crystal & case & functional & mean nearest-neighbor separation [Å] & thickness excluding van der Waals radii [Å] & shortest Sn nearest-neighbour distance [Å] & distance from tin to the furthest atom in its first coordination sphere [Å] \\
\hline
SnPtS2Se2 & sheet, +2.4% biaxial strain in its plane & GGA-PBE & 2.513 & 3.047 & 2.631 & 2.732 \\